DFT results

optB88-vdW//rev-vdW-DF2 gives the reaction Ti(CH3CH(CH2)CH3)Br3* + H* → TiBr3* + CH3CH(CH3)CH3* on Al-terminated Al3Ti(110) (remark: this method puts whole depositions too far uphill; the program warned about an electronic state) a ΔE<sub>rxn</sub> (species adsorbed separately) of -0.45 eV.
HSE06-D3(BJ)//r2SCAN+rVV10 predicts that the reaction H* + H* → H2(g) (recombinative desorption) at two neighbouring rebonded atoms at a step's foot (Si-H and Si-H) on 2×1-reconstructed Si(001) with rebonded SB steps and no spectator adsorbates (4.73 nm² cell) (remark: not checked against measurements; a structure isn't fully relaxed; its electronic state is in doubt; other bonds change too; the steps were kept buckled, though a level form with spins is lower in some methods) has a net reaction energy to the desorbed, separated products of 2.28 eV.
optB88-vdW//r2SCAN+rVV10 predicts that the reaction benzotriazole → C6H5N3* (with its ring open) on clean Mo(110) surface (1.12 nm² cell) (remark: not checked against measurements) has an adsorbed-product state energy with respect to the isolated reactants of -4.33 eV.
rev-vdW-DF2 on r2SCAN+rVV10 geometries predicts that the reaction Al-O + H2O → Al-OH + H-O of one molecule with one Al-O bond in Al<sub>2</sub>O<sub>3</sub> (amorphous) (at one 1.78 Å bond picked as typical, with the attacked Al bonded to 5 O, and the leaving O to 3 Al at angles of 129° and 136° to the bond) (remark: the same calculation in r2SCAN+rVV10 missed its lab check on reaction energies; a learned potential made the glass; other bonds change too; the search is unsure in glasses with a metal; the attacked bond doesn't fully break) has a reaction energy ΔE referenced to the isolated molecule and the bare glass, negative if favorable of 0.50 eV.